DFT results

Task: estimate the r2SCAN result for monoclinic LaMg2I7 [P2_1/m, No. 11].
Answer: electron band mass 1.51 m₀